Calculated properties

We ran PBE on trigonal Al4PN2Sb [#156] and found that its atomic volume is 16 Å³ per atom.